Calculated properties

Calculations on a neutral Al-on-Mg antisite in MgAl2Se4 (P-42m) (28-atom cell, from the pure elements) with SevenNet-0 (machine-learned potential) yield a formation enthalpy of 0.57 eV.

Calculations on the Pb3Sn2S2Te3(010) surface (Cm) (8.7 Å film) with r²SCAN (remark: doubtful: it includes the strain energy of another functional's geometry) yield a surface formation energy of 0.23 J m-2.

With HSE, we obtain for Cd substituting for Ge in Ge2N2O (Cm) (1 in 12) a calculated widest band gap in the vicinity of the Fermi level of 1.901 eV, a calculated energy separation between the highest filled and lowest empty states of 1.423 eV, a total magnetization of the cell of 2 μB and a highest spin moment of any atom of 0.696 μB.

Calculations on the YRhAl4Ge2(11-20) surface (R-3m) (10.2 Å film) with LDA yield a WF of 4.37 eV.

Calculations on PtPdAuGa (P4mm) with GGA-PBEsol yield an average volume per atom of 15.1 Å^3/atom.

With MACE-MPA-0 (machine-learned potential), we obtain for Ta3NbAu2 (Fmm2) (remark: doubtful: it relaxed to a cell whose proportions differ from the given one's by over 8%) a formation energy of 0.12 eV/atom.

Calculations on a Na-on-Sr substitution in layered perovskite Sr2RuO4 (1 in 10) with r²SCAN+rVV10 yield an energy of substitution of 3.32 eV.

With GGA-PBEsol, we obtain for BaGeN2 (I-42d) an absorption edge at α = 10 μm⁻¹ of 3.224 eV, a reflectance (589 nm) of 22.50 %, an optical constant n at 589 nm of 2.805, an imaginary refractive index (589 nm) of 0.000, an optical constant n at 193 nm of 2.276 and an imaginary refractive index (193 nm) of 1.518.

With r²SCAN, we obtain for the RbCl3(100) surface (P-1) (22.0 Å film) (remark: doubtful: the cell may not be fully relaxed) a surface formation energy of 0.08 J m-2.

Calculations on the TiSi(100) surface (Cmmm) (5.4 Å film) with r²SCAN+rVV10 yield a WF of 3.99 eV.

With r²SCAN, we obtain for Ti2Co6B (Fm-3m) (remark: doubtful) an a of 7.290 Å.

Calculations on Ga substituting for Si in La3Pd2Si2N3 (I4/mmm) (1 in 10) with GGA-PBEsol yield an energy of substitution of 0.93 eV.

With GGA-PBEsol, we obtain for a Nb-on-Zr substitution in Rb2ZrCl2I4 (C2/m) (1 in 4) a total magnetization of the cell of 1 μB and a highest spin moment of any atom of 0.641 μB.

With vdW-DF-cx, we obtain for the Ga5Al7(100) surface (C2/m) (13.1 Å film) (remark: doubtful: it includes the strain energy of another functional's geometry) a surface formation energy of 0.84 J m-2.

With r²SCAN, we obtain for the (10-10) surface of BaTaSe3 (P63/mmc) (12.3 Å film) a surface formation energy of 0.22 J m-2.

With HSE, we obtain for the NaAlSe2(100) surface (I4/mcm) (15.1 Å film) a calculated band gap of 3.28 eV.